Simulation summary

When a strontium atom occupying a gallium lattice site in zincblende gallium monoarsenide is calculated with HSE06 hybrid DFT (remark: spin-orbit coupling matters here, and is left out; not checked against measurements), the transition level above valence band (0/-1) is 0.51 eV and the transition level below conduction band (0/-1) is 0.84 eV.
We ran r2SCAN meta-GGA on a Zn atom (bonded to 4 O; 3.80 Å from the defect) at interstitial H (charge +1; as a hydroxyl; nearest metals Zn at 2.5 Å, Zn at 2.5 Å, Zn at 2.6 Å, Zn at 2.6 Å and Zn at 2.6 Å) in amorphous indium-zinc oxide (1:3 In:Zn) (remark: not checked against measurements; a learned potential made the glass; includes a lasting rearrangement of the glass; without the cell's charged background, about 0.2 eV higher per unit of positive charge; with the core hole its sign may differ) and found that its initial-state Zn 1s binding-energy shift (relative to its element's mean in the defect-free film) is 0.12 eV and its initial-state Zn 1s binding-energy shift (relative to the same atom without the defect) is 0.33 eV.
When AlHI(a) → AlH(a) + I(a) on the Al-terminated (110) face of Al3Ta is calculated with harmonic transition-state theory on RPBE//rev-vdW-DF2, the log10 of the forward rate constant in s⁻¹ (200 °C) is 7.5, the log10 of the forward rate constant in s⁻¹ (300 °C) is 8.4, the log10 of the forward rate constant in s⁻¹ (400 °C) is 9.0 and the log10 of the backward rate constant in s⁻¹ (300 °C, per site at unit coverages) is 11.0.
When WAlB in Cmcm is calculated with PBEsol + Boltzmann transport (remark: the same calculation in r2SCAN missed its lab check), the phonon-limited resistivity at 373 K (along a) is 15.5 μΩ cm, the phonon-limited resistivity at 373 K (along b) is 71.6 μΩ cm, the phonon-limited resistivity at 373 K (along c) is 26.5 μΩ cm and the phonon-limited resistivity at 373 K (averaged over directions) is 25.8 μΩ cm.
When a pair of neutral S and Hf atoms in vacuum (lowest electronic state found, head-on collision, by centre-of-mass energy) is calculated with scalar-relativistic Hartree-Fock (remark: not checked against measurements), the distance of closest approach (at 1000 eV) is 0.576 Å and the distance of closest approach (at 3000 eV) is 0.4066 Å.
We ran r2SCAN meta-GGA on BN in F-43m (in tension along [110], other stresses relaxed) (remark: this method missed its lab check; in r2SCAN an instability sets in before the peak) and found that its ideal tensile strength (first peak of the true stress) is 86.2 GPa and its ratio of the ideal strength to the Young's modulus is 0.093.
We ran PBEsol (partly with r2SCAN force constants) + T-matrix and Boltzmann transport on a cobalt atom occupying an aluminum lattice site in zincblende aluminum monophosphide in #216 (charge -1, 3 unpaired electrons, no free-carrier scattering, 1e20 defects/cm³) (remark: the same calculation in r2SCAN missed its lab check on dopants that give free carriers; the defect's scattering is probably a little low; leaves out scattering by the defect's spin or reorientation) and found that its reduction of the lattice thermal conductivity at 300 K is 28 % and its added thermal resistivity at 300 K is 4.8 m K/kW.
When the gas-phase dissociative electron attachment e⁻ + IrF(CO)2 → Ir(CO)2⁻ + F is calculated with CCSD(T)//ωB97X-D3(BJ) (remark: not checked against measurements), the thermochemical threshold energy at 0 K is 2.58 eV.
When CH adsorbed on the Ru(0001) surface is calculated with rev-vdW-DF2, the shortest bond from adsorbate C to surface Ru is 2.01 Å and the C-H bond length within the adsorbate is 1.10 Å.
We ran ωB97M-V/C-PCM//B3LYP-D4 with no outer waters and a literature proton hydration energy on the solution-phase equilibrium [Ru(C4H4O6)(H2O)4]⁺ ⇄ [Ru(C4H3O6)(H2O)3] + H⁺ + H2O (solvent: water) (ligand, in any protonation state: L-tartrate) (remark: the same calculation in ωB97M-V/SMD missed its lab check) and found that its pKa at 25 °C is -5.7.
When surface-bound (CH3)3CN on the (321) facet of molybdenum (1.67 nm² cell) is calculated with RPBE//rev-vdW-DF2 (remark: not checked against measurements; a forced packing, past saturation), the mean formation energy per adsorbate (4.8 per nm², against CH4(g), NH3(g) and H2(g)) is 4.03 eV and the mean formation energy per adsorbate (5.4 per nm², against CH4(g), NH3(g) and H2(g)) is 4.62 eV.
We ran RPBE//rev-vdW-DF2 on the reaction AlH(CH3)2Br* + TiBr3* → Ti(CH3)Br3* + AlH(CH3)Br* on Al-terminated γ-TiAl(110) (remark: a bond is so stretched that an adsorbate may be little more than its pieces; may include the slab's own magnetism; the path may rise further; the barrier may be far too high, as the path may not begin at the reactant's lowest pose; only an estimate, as no saddle converged) and found that its activation barrier from the separately adsorbed reactants is 0.74 eV.
We ran optB88-vdW//rev-vdW-DF2 on the reaction Ni(CH2CHCH2)(Cp)* + H* → Ni(Cp)* + CH3CHCH2* on Si-terminated NiSi2(111) (remark: the same calculation in rev-vdW-DF2 missed its lab check; only an estimate, as no saddle converged) and found that its activation barrier from the separately adsorbed reactants is 1.39 eV.
We ran ωB97M(2)//PBE0-D3(BJ) on the gas-phase reaction ReO3Et → ReO3H + C2H4 (remark: not checked against measurements) and found that its activation enthalpy at 298 K (one step) is 250.7 kJ/mol.
When anatase TiO2 with 2 Al for Ti and 1 O vacancy in 8 formula units (lowest arrangement found, (001) film at +2% biaxial strain, space group P-1) is calculated with r2SCAN+rVV10 (remark: not checked against measurements), the mean bond length of Al is 1.831 Å, the shortest bond of Al is 1.797 Å, the effective coordination number of Al is 4.9, the largest displacement of Al from its ideal site is 0.31 Å, the mean bond length of Ti is 1.931 Å and the shortest bond of Ti is 1.772 Å.
We ran r2SCAN+rVV10 on the ligand transfer F* + BCl3 → Cl* + BFCl2, which hands Cl to a top Al atom (originally bonded to 6 F; already with 2 Cl in place of as many F) on α-AlF3(01-12) at its sixfold site (1.92 nm² cell) and found that its zero-point correction to the activation barrier (from the adsorbed state) is -0.01 eV, its zero-point correction to the transition-state energy (relative to the separated reactants) is 0.01 eV and its zero-point correction to the adsorption energy before reaction is 0.02 eV.
When a surface Co atom (bonded to H and 9 Co; level with the adsorbate-free surface's top heavy atom; one of 2 alike) beside reacted BuSH (split into C4H9S (on Co) and H (on Co)) on clean (0001) surface of cobalt (coverage 1.19 per nm²) is calculated with r2SCAN ΔSCF on r2SCAN+rVV10 geometries (remark: its lab check passed, but had no case like this; other products may be lower; about the mean of a spin-split line), the core-level Co 2p3/2 binding-energy shift (relative to the substrate's own line) is -0.07 eV, the initial-state part of the Co 2p3/2 shift (relative to the substrate's own line) is -0.09 eV and the final-state (screening) part of the Co 2p3/2 shift (relative to the substrate's own line) is 0.02 eV.
When Co(CO)* dissociation to Co* + CO* over Al/Co-terminated CoAl(110) is calculated with harmonic transition-state theory on RPBE//rev-vdW-DF2 (remark: may include the slab's own magnetism; the program warned about an electronic state), the log10 of the backward rate constant in s⁻¹ (300 °C, per site at unit coverages) is 6.6.
When the gas-phase dissociation Ru(allyl)2(CO)2⁺ → Ru(allyl)2(CO) + CO⁺ is calculated with ωB97M-V//ωB97X-D3(BJ) (remark: not checked against measurements), the dissociation energy at 0 K is 8.21 eV.
We ran optB88-vdW on rev-vdW-DF2 geometries on an ordered monolayer of the phosphonic acid C6H7O3P (R-PO(OH)2 → RPO3H* + ½ H2, R = phenyl) on (100) face of bare copper (3.94 molecules per nm², 2 per cell) (remark: not checked against measurements; noisy by about 0.05 eV) and found that its work function of the uncoated surface is 4.84 eV.
We ran rev-vdW-DF2 on WOCl4* + SiI3* → WOCl3* + SiClI3* on tetragonal WSi2(112) (Si termination) (remark: this method missed its lab check; close to its periodic image, so may depend on the cell's size; the barrier may be far too high, as the path may not begin at the reactant's lowest pose; only an estimate, as no saddle converged; further bonds break past the saddle) and found that its activation barrier from the separately adsorbed reactants is 1.06 eV.
We ran r2SCAN+rVV10 on O-deficient Si-doped monoclinic HfO2 (P21/c), 3.12% of cations replaced by Si and 3.12% of O sites vacant without charge compensation (stress-free, one quasi-random Hf31SiO62 cell) and found that its monoclinic angle is 99.6 degrees and its volume per cation site is 34.25 Å³.
We ran HSE06 ΔSCF on r2SCAN+rVV10 geometries on an O atom (in HMoO3; bonded to Mo, and to Hf of the surface; one of 2 alike) of the adsorbed product of the step O-MoO2Cl* + H2O → O-MoO2(OH)* + HCl (earlier: MoO2Cl2 binds at O-H and loses Cl as HCl) on hydroxylated monoclinic HfO2(-111) surface (2.3 terminal OH/nm², 2.3 bridging OH/nm²) (coverage 0.76 per nm²) (remark: its lab check passed, but had no case like this; the product may have lower forms) and found that its core-level O 1s binding energy (from the vacuum level of the adsorbate-free surface, calibrated to one measured line) is 535.93 eV and its core-level O 1s binding-energy shift (relative to the substrate's own line) is 0.73 eV.
When an ordered monolayer of the thiol C2H6S (R-SH → RS* + ½ H2, R = ethyl) on (111) face of bare silver is calculated with BEEF-vdW on rev-vdW-DF2 geometries (remark: this kind of calculation missed its lab check; without the metal adatoms that real thiolates bind), the packing density with the lowest energy per molecule (out of 3.97, 4.63 and 5.56) is 4.63 molecules/nm².